At the CCSD(T)//ωB97X-D3(BJ) level, gaseous nBuNH2 (name: butylamine) shows a vertical ionization energy of 9.35 eV and an adiabatic ionization energy of 8.67 eV.

At the r²SCAN with HSE06 band edges level, Ga_Y in cubic Y2O3 (Ia-3, no. 206) (Wyckoff site 8a, coordination number 6 with O ligands, mean distance 2.28 Å, optimal growth conditions for this dopant, elemental-referenced chemical potentials -3.83 eV (Ga) and -8.04 eV (Y)) (remark: not checked against measurements) shows a formation energy with Fermi level at valence band top (charge +3) of -0.05 eV, a formation energy with Fermi level at valence band top (charge 0) of 1.50 eV, a formation energy with Fermi level at valence band top (charge -1) of 6.57 eV, a formation energy with Fermi level at valence band top (charge -2) of 10.87 eV and a formation energy with Fermi level in mid gap of 1.50 eV.

At the DD-PBE0 on HSE06 geometries level, Sb_Si in orthorhombic Si2N2O (Cmc21, no. 36) (charge 0, spin 1/2, about C1 symmetry, nucleus: O with 1 Si at 1.64 Å and 1 Sb at 1.98 Å, 1.98 Å from the atom with the most spin) shows an isotropic ¹⁷O hyperfine coupling a of -119 MHz, an axial ¹⁷O hyperfine coupling b (A∥ = a + 2b) of -38.3 MHz, a quadrupole coupling eQVzz/h of ¹⁷O of 4.42 MHz and a net spin on the atom (in its Voronoi cell) of 0.224 electrons.

At the r²SCAN+rVV10 level, polar orthorhombic (Pca21) ZrO2 with Si on 6.25% of the cation sites, with the dopants filling adjacent cation planes in turn, normal to the polar phase's b axis (stress-free, Zr30Si2O64 cell, uniform polarization reversal with oxygen crossing the cation planes, through Pbcm) shows a mean travel of the anions relative to the cations of 0.833 Å and an effective charge of an anion over its travel of -2.03 e.

According to r²SCAN+rVV10, an inhibitor layer of (dimethylamino)dimethyl(3,3,3-trifluoropropyl)silane (bound by SiMe2(C2H4CF3)(NMe2) + H* → SiC5H10F3* + C2H7N) on non-crystalline SiO2 with 4.1 surface OH groups per square nanometer (1.45 nm² periodic slab, molecular surface concentration 0.7 nm⁻²) (remark: one patch of a glass that a learned potential made; the slab has a lower form) has a highest occupied level of the slab (relative to vacuum) of -7.47 eV and a lowest unoccupied level of the slab (relative to vacuum) of -1.84 eV.

According to one-shot HSE06 on r²SCAN+rVV10 orbitals and geometries, an isolated slab with 8 metal-atom layers built from bulk P21/c HfO2 in the (110) orientation (in-plane cell optimized, areas taken as A0 (as cut), no surface passivation) (remark: this method missed its lab check; the k-mesh can miss a band edge) has an ionisation energy (from the bulk band edge, mean of both faces) of 6.97 eV.

According to ωB97M-V//ωB97X-D3(BJ), gaseous SnClI (name: chloroiodotin) has a ground-state spin multiplicity of 1.

At the ωB97X-D3(BJ) level, gaseous Rh(SiH3)(CO)⁺ (doublet, cation of: carbonyl(silyl)rhodium) shows a zero-point energy of 0.895 eV, a lowest harmonic wavenumber of 85 cm-1 and a highest harmonic wavenumber of 2333 cm-1.